* Mg4 Pd5 Sn4 (P-43m, cubic), wavelength: 633, thickness: 10: PBEsol, for the best-conducting or the mean polarisation first plasmon energy E_p (best-conducting or mean polarisation) 2.39 eV